With r2SCAN with independent particles and HSE06's gap, at 589 nm, we obtain for LuYO4 (Cm, monoclinic) (gap: HSE06, wavelength: 589, thickness: 500) a refractive index at 589 nm (for photon energies below the direct gap) of 1.94 and a birefringence at 589 nm (if below the direct band gap) of 0.130.
With r2SCAN meta-GGA, we obtain for V3Ti2C4 (C2/m, monoclinic) a C* (CIE L*C*h) of 5, a CIE 1976 lightness (L*) of 76, a CIE b* of 4, a lowest principal plasma energy of 3.22 eV, a second-highest principal plasma energy divided by the highest of 0.89 and a solar-weighted absorptance of a planar surface of 47 %.
Calculations on Sn6Mn6Er (P6/mmm, hexagonal) with r2SCAN+DMFT at 600 K with a fixed double counting, paramagnetic, from the conductivity under 0.5 eV yield an effective plasma frequency ω_p from the DMFT optical spectral weight below 0.5 eV of 3.24 eV.
With r2SCAN meta-GGA, we obtain for Heusler AlNbCo2 a ΔH_f of -0.46 eV atom⁻¹.
Calculations on Cu2MgIn2S5 (Cm) with r2SCAN meta-GGA yield a lattice contribution to the thermal conductivity at 300 K, maximized over direction (Boltzmann equation, r2SCAN functional) of 6.24 W/(m K).
With r2SCAN+rVV10, we obtain for a (111)-oriented surface of Ni13Co3 (Im-3m, cubic) an electron work function of 5.02 eV.
With HSE06 hybrid DFT, we obtain for PbB2Se4 (Pmna, orthorhombic) a cell volume per atom of 21.2 Å3/atom.
With r2SCAN meta-GGA, we obtain for AlAgTeS (I212121, orthorhombic) a calculated density of 4.77 g/cm3, an energy relative to competing phases of 53 meV atom⁻¹ and an atomisation energy per atom of 3.56 eV atom⁻¹.